First-principles data

| Formula | Symmetry | Case | Functional | Density of states within about 0.4 eV of the Fermi level [states/eV per atom] |
|---|---|---|---|---|
| SrHfP$_2$ | R3m, No. 160 | neutral $\mathrm{V_{Sr}}$ center, 28-atom host supercell | TASK | 0.220 |
| Ge$_5$Si$_2$C$_9$ | Pm, No. 6 | $\mathrm{Li_{Si}}$ center (next to 1 C), 12.5% Li doping | HSE06 hybrid DFT | 0.110 |
| Hf$_2$Ta$_3$Nb$_2$C$_7$ | R-3m, No. 166 | $\mathrm{Si_{C}}$ center (next to 3 Nb and 3 Ta), 14.3% Si doping | r2SCAN+SOC | 0.395 |
| Ca$_2$Pd$_3$AuAl$_4$ | P-4m2, No. 115 | - | HSE06 hybrid DFT | 0.403 |